Relaxed structures from a DFT study of C on N's site next to S on N's site in BN (F-43m)

They can include metastable forms and reference structures, such as a clean host or a free molecule. Learned potentials proposed many of the starting structures, and made any amorphous part.

A periodic cell (B128CN126S, charge +1, net moment 1 μB), relaxed in HSE06:
256
Lattice="-7.1926 7.1926 7.1926 7.1926 -7.1926 7.1926 7.1926 7.1926 -7.1926" pbc="T T T"
B 7.195 5.403 -5.392
B 5.396 7.194 -5.392
N 8.105 4.516 -4.491
N 6.295 6.293 -4.496
N 4.496 8.09 -4.495
B 7.206 3.633 -3.574
B 5.404 5.395 -3.592
B 3.6 7.191 -3.598
B 5.394 8.989 -3.596
N 4.477 2.693 -2.676
N 6.298 4.513 -2.676
N 4.498 6.291 -2.701
N 4.493 9.887 -2.698
N 8.116 2.737 -2.636
B 3.584 1.796 -1.787
B 7.19 1.8 -1.769
B 10.815 1.81 -1.768
B 5.394 3.596 -1.795
B 9.004 3.629 -1.757
B 3.602 5.388 -1.806
B 7.194 5.406 -1.787
B 5.401 7.192 -1.803
B 3.6 8.989 -1.807
N 4.479 0.895 -0.88
N 8.092 0.898 -0.888
N 11.697 0.902 -0.888
N 2.691 2.694 -0.894
N 6.292 2.698 -0.891
N 9.901 2.705 -0.88
N 4.496 4.494 -0.898
N 8.095 4.511 -0.88
N 2.702 6.288 -0.91
N 6.296 6.299 -0.894
N 4.504 8.091 -0.91
N 2.7 9.89 -0.909
B -0.001 0.004 0
B 3.586 -0.001 0.011
B 7.188 -0.005 0.012
B 10.789 0.004 0.004
B 1.794 1.797 0.003
B 5.39 1.796 0.008
B 8.995 1.802 0.012
B 0.001 3.593 -0.001
B 3.598 3.59 -0.003
B 7.194 3.6 0.008
B 1.804 5.368 -0.029
B 5.4 5.392 -0.003
B 3.622 7.186 -0.029
B 1.803 8.995 -0.034
N 0.9 9.927 0.842
N 0.896 -0.897 0.898
N 4.491 -0.9 0.905
N 8.091 -0.901 0.903
N 11.687 -0.898 0.898
N -0.898 0.9 0.903
N 2.691 0.899 0.904
N 6.292 0.898 0.903
N 9.891 0.899 0.903
N 0.896 2.697 0.901
N 4.495 2.696 0.901
N 8.092 2.698 0.903
N -0.901 4.495 0.9
N 2.7 4.489 0.894
N 6.294 4.496 0.901
N 0.902 6.266 0.866
N 4.501 6.29 0.894
N 2.724 8.088 0.866
B -0.144 9.134 1.596
B 1.913 7.077 1.668
B 3.597 -1.791 1.802
B 7.192 -1.8 1.802
B 1.796 0.003 1.801
B 5.393 0 1.801
B 8.991 -0.001 1.799
B -0.001 1.798 1.801
B 3.594 1.798 1.799
B 7.193 1.797 1.799
B 10.79 1.798 1.802
B -1.801 3.593 1.802
B 1.798 3.591 1.796
B 5.398 3.592 1.797
B 8.99 3.597 1.801
B -0.006 5.377 1.798
B 3.619 5.371 1.788
B 7.193 5.396 1.799
B 5.399 7.192 1.796
B 3.613 8.996 1.798
B 1.797 10.817 1.798
N 4.505 -2.686 2.7
N 8.092 -2.699 2.698
N 2.7 -0.892 2.699
N 6.296 -0.897 2.698
N 9.893 -0.903 2.696
N 0.897 0.9 2.698
N 4.494 0.901 2.697
N 8.093 0.897 2.697
N -0.901 2.697 2.699
N 2.694 2.698 2.696
N 6.294 2.696 2.696
N 9.887 2.694 2.698
N 0.895 4.494 2.698
N 4.5 4.49 2.695
N 8.089 4.496 2.697
N -0.937 6.263 2.706
N 2.718 6.272 2.691
N 6.292 6.296 2.696
S 0.866 8.124 2.697
N 4.496 8.095 2.698
N 2.727 9.927 2.706
N -2.689 11.679 2.698
C -0.888 9.879 2.755
B 3.623 -3.564 3.607
B 7.194 -3.597 3.597
B 1.806 -1.784 3.601
B 5.4 -1.791 3.597
B 8.992 -1.802 3.594
B 0.002 0.002 3.598
B 3.596 0.005 3.595
B 7.194 0 3.593
B 1.794 1.798 3.595
B 5.393 1.799 3.591
B 8.99 1.796 3.593
B -0.006 3.59 3.601
B 3.594 3.594 3.591
B 7.191 3.597 3.591
B 10.781 3.59 3.597
B -1.831 5.367 3.607
B 1.793 5.378 3.597
B 5.396 5.396 3.591
B 8.986 5.394 3.595
B 3.612 7.197 3.597
B -1.835 8.977 3.619
B -3.598 10.779 3.6
B -0.141 7.071 3.73
B 1.919 9.131 3.73
N 4.504 -4.487 4.503
N 2.706 -2.683 4.507
N 6.296 -2.696 4.495
N 9.892 -2.701 4.491
N 0.901 -0.893 4.499
N 4.497 -0.895 4.494
N 8.094 -0.901 4.491
N -0.897 0.899 4.494
N 2.692 0.902 4.491
N 6.292 0.9 4.49
N 9.891 0.897 4.491
N 0.895 2.698 4.495
N 4.49 2.7 4.488
N 8.09 2.698 4.49
N -0.908 4.486 4.503
N 2.693 4.496 4.493
N 6.29 4.5 4.488
N 9.885 4.493 4.494
N -2.712 6.284 4.507
N 0.888 6.266 4.527
N 4.494 6.297 4.493
N 2.724 8.103 4.527
N -0.94 8.067 4.557
B 7.193 -5.394 5.396
B 5.401 -3.59 5.4
B 8.991 -3.604 5.389
B 3.601 -1.788 5.401
B 7.194 -1.802 5.386
B 1.797 0.004 5.396
B 5.391 0.001 5.384
B 8.995 -0.005 5.382
B -0.002 1.797 5.396
B 3.585 1.8 5.382
B 7.189 1.801 5.379
B -1.805 3.589 5.4
B 1.791 3.593 5.394
B 5.387 3.603 5.378
B 8.989 3.599 5.384
B -3.607 5.389 5.401
B -0.012 5.368 5.425
B 3.591 5.399 5.39
B 7.19 5.405 5.382
B -1.832 7.179 5.436
B 1.795 7.195 5.417
B 5.397 7.199 5.394
N 8.089 -6.293 6.295
N 6.295 -4.494 6.297
N 4.499 -2.693 6.299
N 8.092 -2.707 6.283
N 2.696 -0.894 6.297
N 6.292 -0.902 6.284
N 0.898 0.901 6.295
N 4.48 0.901 6.274
N 8.091 0.899 6.281
N -0.901 2.695 6.297
N 2.69 2.699 6.288
N 6.285 2.705 6.273
N -2.703 4.491 6.299
N 0.896 4.486 6.305
N 4.489 4.501 6.286
N 8.09 4.51 6.274
N -4.502 6.294 6.297
N -0.908 6.282 6.312
N 2.695 6.295 6.296
N 6.291 6.3 6.288
B 5.361 1.802 7.146
B 7.188 3.629 7.146
B 5.401 -5.392 7.201
B 3.603 -3.59 7.205
B 1.798 -1.788 7.203
B 5.393 -1.797 7.192
B 0 0.004 7.196
B 3.589 0.003 7.19
B 7.187 -0.006 7.158
B -1.795 1.797 7.192
B 1.794 1.798 7.193
B -3.598 3.597 7.192
B -0.003 3.589 7.201
B 3.579 3.603 7.176
B -5.398 5.401 7.19
B -1.805 5.387 7.205
B 1.793 5.394 7.197
B 5.387 5.411 7.176
N 6.256 0.897 8.035
N 4.499 -4.495 8.098
N 2.697 -2.694 8.097
N 0.898 -0.894 8.097
N 4.49 -0.899 8.09
N -0.9 0.901 8.094
N 2.694 0.901 8.091
N -2.697 2.698 8.093
N 0.898 2.695 8.095
N 4.484 2.699 8.073
N -4.496 4.5 8.09
N -0.901 4.491 8.098
N 2.696 4.495 8.091
N 6.292 4.506 8.073
B 5.348 3.642 8.911
B 3.589 -1.8 8.994
B 1.794 0.001 8.993
B 5.366 0 8.99
B 0 1.798 8.994
B 3.587 1.795 8.993
B -1.795 3.598 8.995
B 1.796 3.594 8.993
B 3.59 5.4 8.982
N 4.483 -2.707 9.893
N 2.69 -0.903 9.892
N 0.897 0.9 9.891
N 4.474 0.885 9.895
N -0.899 2.698 9.892
N 2.697 2.695 9.89
B -0.001 0.003 10.787
B 3.581 -0.008 10.793
B -1.793 1.804 10.793
B 1.796 1.796 10.79
N 0.895 -0.895 11.684
N -0.9 0.902 11.688
N 2.691 0.897 11.692
N 0.899 2.695 11.686
B 1.793 0.001 12.588

A periodic cell (B128CN126S), relaxed in HSE06:
256
Lattice="-7.1926 7.1926 7.1926 7.1926 -7.1926 7.1926 7.1926 7.1926 -7.1926" pbc="T T T"
B 5.394 7.191 -5.393
N 8.106 4.515 -4.495
N 6.292 6.295 -4.496
N 4.494 8.092 -4.494
B 3.598 3.6 -3.597
B 7.186 3.612 -3.6
B 5.391 5.393 -3.597
B 3.595 7.193 -3.596
B 7.191 7.191 -3.598
B 5.393 8.988 -3.596
N 4.478 2.697 -2.683
N 6.293 4.512 -2.683
N 4.494 6.297 -2.698
N 4.493 9.887 -2.698
N 8.115 2.733 -2.646
B 3.591 1.802 -1.796
B 7.191 1.799 -1.782
B 10.816 1.805 -1.769
B 5.393 3.597 -1.805
B 8.998 3.621 -1.767
B 3.599 5.391 -1.805
B 7.188 5.4 -1.796
B 5.399 7.192 -1.804
B 3.598 8.99 -1.803
N 0.898 0.901 -0.899
N 4.482 0.897 -0.885
N 8.093 0.897 -0.89
N 11.699 0.902 -0.887
N 2.692 2.695 -0.896
N 6.293 2.697 -0.895
N 9.901 2.703 -0.882
N 4.496 4.495 -0.899
N 8.093 4.508 -0.885
N 2.701 6.289 -0.907
N 6.295 6.298 -0.896
N 4.505 8.092 -0.909
N 2.701 9.891 -0.907
B 0.001 0.003 -0.001
B 3.59 0.001 0.006
B 7.19 -0.004 0.009
B 10.792 0.001 0.008
B 1.797 1.798 0.001
B 5.392 1.797 0.002
B 8.994 1.8 0.009
B 0.001 3.593 -0.001
B 3.599 3.59 -0.005
B 7.193 3.598 0.002
B 1.803 5.369 -0.025
B 5.4 5.391 -0.005
B 3.621 7.187 -0.025
B 1.799 9 -0.022
N 0.906 9.926 0.848
N 0.9 -0.893 0.897
N 4.494 -0.898 0.903
N 8.09 -0.9 0.903
N 11.685 -0.893 0.899
N -0.897 0.9 0.902
N 2.694 0.901 0.902
N 6.293 0.898 0.901
N 9.89 0.9 0.903
N 0.898 2.697 0.901
N 4.497 2.695 0.899
N 8.092 2.697 0.901
N -0.901 4.493 0.9
N 2.702 4.486 0.895
N 6.295 4.493 0.899
N 0.906 6.26 0.868
N 4.505 6.288 0.895
N 2.73 8.084 0.868
B 1.924 7.066 1.683
B -0.131 9.121 1.653
B 3.597 -1.791 1.799
B 7.193 -1.799 1.802
B 10.781 -1.791 1.803
B 1.796 0.002 1.798
B 5.394 0.001 1.8
B 8.988 0.002 1.802
B 0 1.796 1.8
B 3.596 1.797 1.798
B 7.193 1.797 1.8
B 10.789 1.797 1.802
B -1.801 3.592 1.802
B 1.8 3.59 1.796
B 5.401 3.589 1.797
B 8.989 3.596 1.8
B -0.004 5.377 1.799
B 3.625 5.365 1.793
B 7.193 5.394 1.798
B 5.4 7.19 1.796
B 3.613 8.994 1.799
B 1.792 10.814 1.795
B -0.003 12.589 1.794
N 4.506 -2.685 2.699
N 8.091 -2.697 2.699
N 11.663 -2.673 2.696
N 2.701 -0.892 2.698
N 6.295 -0.896 2.699
N 9.882 -0.892 2.698
N 0.898 0.9 2.697
N 4.495 0.901 2.697
N 8.089 0.901 2.698
N -0.9 2.696 2.699
N 2.696 2.696 2.697
N 6.295 2.695 2.697
N 9.886 2.695 2.699
N 0.898 4.491 2.699
N 4.507 4.483 2.696
N 8.089 4.495 2.697
N -0.935 6.26 2.706
N 2.735 6.255 2.692
N 6.294 6.294 2.697
S 0.891 8.099 2.687
N 4.499 8.092 2.699
C -0.927 9.917 2.697
N 2.73 9.925 2.706
B 3.621 -3.567 3.604
B 7.195 -3.596 3.597
B 1.8 -1.79 3.595
B 5.4 -1.791 3.597
B 8.99 -1.797 3.597
B 3.596 0.003 3.595
B 7.192 0.002 3.596
B 1.795 1.796 3.595
B 5.393 1.799 3.595
B 8.988 1.798 3.596
B -0.005 3.589 3.6
B 3.598 3.591 3.595
B 7.191 3.597 3.595
B 10.781 3.59 3.597
B -1.828 5.369 3.604
B 1.799 5.374 3.6
B 5.399 5.392 3.595
B 8.987 5.395 3.595
B 3.616 7.191 3.6
B -1.815 8.997 3.593
B -0.131 7.073 3.726
B 1.917 9.121 3.726
N 4.505 -4.489 4.503
N 2.705 -2.685 4.503
N 6.296 -2.696 4.495
N 9.886 -2.697 4.495
N 0.899 -0.895 4.496
N 4.496 -0.896 4.494
N 8.09 -0.898 4.495
N -0.898 0.899 4.493
N 2.692 0.9 4.491
N 6.291 0.901 4.494
N 9.888 0.9 4.495
N 0.895 2.696 4.495
N 4.492 2.697 4.492
N 8.089 2.699 4.494
N -0.907 4.485 4.503
N 2.696 4.491 4.496
N 6.293 4.498 4.492
N 9.886 4.494 4.494
N -2.71 6.285 4.503
N 0.892 6.26 4.529
N 4.499 6.294 4.496
N -0.935 8.068 4.547
N 2.73 8.098 4.529
B 7.195 -5.393 5.395
B 5.401 -3.592 5.4
B 8.991 -3.601 5.389
B 3.598 -1.791 5.398
B 7.192 -1.8 5.389
B 1.794 0.001 5.393
B 5.389 0.002 5.389
B 8.991 -0.001 5.389
B -0.002 1.795 5.395
B 3.586 1.798 5.387
B 7.187 1.804 5.39
B -1.804 3.589 5.4
B 1.794 3.59 5.397
B 5.389 3.601 5.39
B 8.988 3.601 5.389
B -3.604 5.392 5.398
B -0.008 5.367 5.424
B 3.596 5.394 5.396
B 7.192 5.404 5.387
B -1.824 7.184 5.426
B 1.799 7.191 5.417
B 5.4 7.196 5.397
N 6.296 -4.494 6.296
N 4.498 -2.695 6.297
N 8.091 -2.707 6.284
N 2.695 -0.897 6.295
N 6.291 -0.904 6.286
N 0.896 0.899 6.293
N 4.479 0.899 6.278
N 8.091 0.9 6.287
N -0.901 2.694 6.296
N 2.688 2.697 6.287
N 6.285 2.705 6.282
N -2.701 4.492 6.297
N 0.896 4.484 6.305
N 4.49 4.5 6.288
N 8.091 4.511 6.278
N -4.499 6.296 6.295
N -0.906 6.282 6.31
N 2.697 6.293 6.298
N 6.293 6.302 6.287
B 5.401 -5.394 7.201
B 3.601 -3.593 7.202
B 1.796 -1.792 7.199
B 5.392 -1.797 7.193
B -0.001 0.001 7.193
B 3.588 0.002 7.189
B 7.183 -0.001 7.17
B -1.795 1.797 7.192
B 1.795 1.797 7.192
B 5.361 1.805 7.169
B -3.598 3.598 7.193
B -0.001 3.589 7.201
B 3.587 3.596 7.189
B 7.185 3.629 7.169
B -5.397 5.402 7.19
B -1.802 5.389 7.202
B 1.796 5.391 7.2
B 5.394 5.403 7.189
N 6.257 0.892 8.04
N 4.498 -4.495 8.097
N 2.696 -2.696 8.096
N 0.897 -0.896 8.095
N 4.488 -0.902 8.089
N -0.899 0.9 8.093
N 2.691 0.898 8.089
N -2.695 2.698 8.093
N 0.897 2.694 8.095
N 4.47 2.703 8.071
N -4.493 4.502 8.089
N -0.9 4.492 8.097
N 2.691 4.498 8.092
N 6.287 4.52 8.072
B 3.589 -1.8 8.992
B 1.796 0.001 8.991
B 5.369 0.005 8.988
B 0.001 1.798 8.993
B 3.594 1.801 8.987
B -1.795 3.599 8.994
B 1.799 3.596 8.993
B 5.373 3.617 8.991
N 4.483 -2.708 9.892
N 2.69 -0.904 9.89
N 0.898 0.9 9.89
N 4.475 0.885 9.89
N -0.899 2.698 9.892
N 2.695 2.698 9.889
B 0.002 0.003 10.787
B 3.587 -0.003 10.787
B -1.792 1.802 10.793
B 1.8 1.799 10.787
N 0.897 -0.895 11.684
N -0.898 0.902 11.688
N 2.693 0.898 11.689
N 0.899 2.696 11.686
B 1.797 0.003 12.586

A periodic cell (B128CN126S, charge +1, net moment 1 μB), relaxed in DD-r2SCAN (22.4% exact exchange):
256
Lattice="-7.1836 7.1836 7.1836 7.1836 -7.1836 7.1836 7.1836 7.1836 -7.1836" pbc="T T T"
B 7.186 5.397 -5.385
B 5.389 7.185 -5.386
N 8.095 4.51 -4.485
N 6.287 6.285 -4.49
N 4.491 8.08 -4.489
B 7.197 3.629 -3.568
B 5.397 5.389 -3.588
B 3.595 7.181 -3.594
B 5.387 8.978 -3.591
N 4.471 2.689 -2.673
N 6.289 4.508 -2.673
N 4.493 6.283 -2.698
N 4.487 9.874 -2.695
N 8.106 2.734 -2.633
B 3.579 1.793 -1.784
B 7.181 1.798 -1.765
B 10.802 1.807 -1.765
B 5.387 3.592 -1.792
B 8.992 3.625 -1.754
B 3.597 5.381 -1.804
B 7.185 5.399 -1.784
B 5.394 7.183 -1.801
B 3.595 8.977 -1.804
N 4.473 0.894 -0.879
N 8.081 0.897 -0.886
N 11.682 0.901 -0.887
N 2.687 2.691 -0.893
N 6.284 2.694 -0.89
N 9.889 2.702 -0.879
N 4.49 4.488 -0.897
N 8.085 4.505 -0.879
N 2.699 6.279 -0.909
N 6.288 6.291 -0.893
N 4.498 8.08 -0.909
N 2.696 9.878 -0.908
B -0.001 0.004 0
B 3.581 -0.001 0.011
B 7.178 -0.005 0.012
B 10.775 0.004 0.004
B 1.791 1.795 0.003
B 5.383 1.794 0.008
B 8.983 1.8 0.012
B 0 3.588 -0.001
B 3.593 3.585 -0.003
B 7.185 3.596 0.008
B 1.801 5.361 -0.029
B 5.393 5.385 -0.003
B 3.618 7.177 -0.029
B 1.801 8.984 -0.034
B 3.59 10.776 0
N 0.898 9.914 0.841
N 0.895 -0.896 0.897
N 4.485 -0.899 0.904
N 8.081 -0.9 0.902
N 11.672 -0.897 0.897
N -0.897 0.898 0.902
N 2.687 0.898 0.903
N 6.284 0.896 0.902
N 9.879 0.898 0.902
N 0.895 2.694 0.9
N 4.489 2.692 0.9
N 8.082 2.694 0.902
N -0.9 4.489 0.899
N 2.696 4.483 0.893
N 6.286 4.49 0.9
N 0.901 6.258 0.864
N 4.496 6.282 0.893
N 2.721 8.077 0.864
B -0.144 9.122 1.594
B 1.911 7.068 1.666
B 3.592 -1.789 1.799
B 7.183 -1.798 1.8
B 1.794 0.003 1.798
B 5.386 0 1.799
B 8.979 -0.001 1.797
B -0.001 1.795 1.799
B 3.589 1.795 1.797
B 7.184 1.795 1.797
B 10.776 1.796 1.8
B -1.799 3.588 1.8
B 1.795 3.586 1.793
B 5.391 3.587 1.794
B 8.978 3.593 1.799
B -0.006 5.369 1.796
B 3.614 5.364 1.786
B 7.183 5.389 1.797
B 5.392 7.183 1.793
B 3.609 8.985 1.796
B 1.795 10.804 1.796
N 4.499 -2.682 2.697
N 2.696 -0.891 2.696
N 6.288 -0.896 2.694
N 9.88 -0.902 2.693
N 0.896 0.899 2.695
N 4.489 0.9 2.694
N 8.082 0.896 2.693
N -0.9 2.693 2.696
N 2.69 2.695 2.693
N 6.286 2.692 2.692
N 9.875 2.691 2.694
N 0.894 4.488 2.694
N 4.495 4.484 2.691
N 8.079 4.49 2.694
N -0.936 6.255 2.703
N 2.715 6.264 2.687
N 6.284 6.288 2.693
S 0.865 8.113 2.694
N 4.49 8.085 2.694
N 2.723 9.915 2.703
N -2.685 11.664 2.694
C -0.885 9.863 2.755
B 3.618 -3.56 3.602
B 7.184 -3.593 3.592
B 1.803 -1.782 3.596
B 5.393 -1.789 3.592
B 8.981 -1.8 3.59
B 0.002 0.002 3.593
B 3.591 0.004 3.59
B 7.185 0 3.588
B 1.792 1.796 3.59
B 5.386 1.797 3.587
B 8.979 1.794 3.588
B -0.007 3.586 3.596
B 3.589 3.589 3.587
B 7.182 3.593 3.587
B 10.767 3.585 3.592
B -1.829 5.36 3.602
B 1.791 5.371 3.593
B 5.389 5.389 3.587
B 8.974 5.387 3.59
B 3.607 7.188 3.593
B -1.834 8.965 3.616
B -3.594 10.765 3.596
B -0.141 7.062 3.725
B 1.917 9.119 3.725
N 4.498 -4.482 4.498
N 2.703 -2.679 4.501
N 6.288 -2.693 4.489
N 9.879 -2.698 4.485
N 0.899 -0.892 4.494
N 4.491 -0.894 4.489
N 8.083 -0.9 4.486
N -0.897 0.898 4.488
N 2.689 0.901 4.486
N 6.284 0.899 4.484
N 9.878 0.895 4.486
N 0.894 2.694 4.49
N 4.484 2.697 4.482
N 8.08 2.694 4.484
N -0.907 4.48 4.498
N 2.689 4.491 4.488
N 6.282 4.494 4.482
N 9.872 4.487 4.489
N -2.71 6.276 4.501
N 0.886 6.258 4.522
N 4.488 6.289 4.488
N 2.721 8.093 4.522
N -0.939 8.056 4.551
B 7.184 -5.387 5.389
B 5.394 -3.586 5.394
B 8.979 -3.6 5.382
B 3.596 -1.786 5.394
B 7.185 -1.8 5.379
B 1.794 0.004 5.389
B 5.384 0.001 5.377
B 8.983 -0.005 5.376
B -0.002 1.795 5.389
B 3.581 1.798 5.375
B 7.18 1.799 5.372
B -1.803 3.584 5.394
B 1.788 3.589 5.387
B 5.38 3.598 5.371
B 8.977 3.595 5.377
B -3.603 5.382 5.394
B -0.012 5.36 5.418
B 3.586 5.392 5.383
B 7.181 5.398 5.375
B -1.83 7.17 5.429
B 1.793 7.185 5.41
B 5.39 7.19 5.387
N 8.078 -6.285 6.287
N 6.287 -4.489 6.289
N 4.493 -2.689 6.291
N 8.082 -2.704 6.275
N 2.693 -0.892 6.289
N 6.284 -0.901 6.276
N 0.896 0.9 6.287
N 4.474 0.9 6.267
N 8.081 0.897 6.273
N -0.9 2.691 6.289
N 2.686 2.695 6.28
N 6.276 2.702 6.265
N -2.7 4.485 6.291
N 0.894 4.48 6.297
N 4.483 4.495 6.277
N 8.079 4.504 6.267
N -4.496 6.285 6.289
N -0.907 6.273 6.305
N 2.691 6.287 6.288
N 6.283 6.292 6.28
B 7.178 -0.006 7.149
B 5.354 1.799 7.136
B 7.179 3.624 7.137
B 5.394 -5.386 7.192
B 3.598 -3.586 7.196
B 1.796 -1.786 7.194
B 5.386 -1.795 7.183
B 0 0.003 7.187
B 3.584 0.002 7.181
B -1.793 1.794 7.183
B 1.791 1.796 7.184
B -0.003 3.585 7.192
B 3.574 3.599 7.166
B -5.391 5.395 7.181
B -1.803 5.38 7.196
B 1.79 5.387 7.188
B 5.379 5.405 7.166
N 6.248 0.897 8.025
N 4.493 -4.489 8.088
N 2.694 -2.691 8.088
N 0.897 -0.893 8.087
N 4.484 -0.898 8.08
N -0.899 0.9 8.084
N 2.69 0.9 8.081
N -2.694 2.694 8.083
N 0.896 2.692 8.085
N 4.478 2.696 8.063
N -4.491 4.494 8.08
N -0.9 4.486 8.088
N 2.692 4.49 8.08
N 6.283 4.501 8.063
B 5.336 3.642 8.895
B 3.584 -1.798 8.983
B 1.792 0.001 8.982
B 5.358 0 8.979
B -0.001 1.796 8.982
B 3.582 1.792 8.982
B -1.793 3.594 8.984
B 1.793 3.589 8.982
B 3.584 5.394 8.971
N 4.477 -2.704 9.881
N 2.686 -0.902 9.88
N 0.896 0.899 9.878
N 4.468 0.884 9.882
N -0.899 2.694 9.88
N 2.693 2.692 9.877
N 0.898 4.488 9.878
B -0.001 0.003 10.774
B 3.576 -0.008 10.78
B -1.791 1.802 10.78
B 1.793 1.793 10.777
N 0.894 -0.894 11.669
N -0.899 0.901 11.674
N 2.687 0.895 11.677
N 0.897 2.691 11.672
B 1.791 0.001 12.573
